Calculated properties

Task: estimate the PET-MAD-S 1.6 (machine-learned potential) result for Ge₅Si₃Sn₂ (I-4m2).
Answer: elastic constant C44 43.49 GPa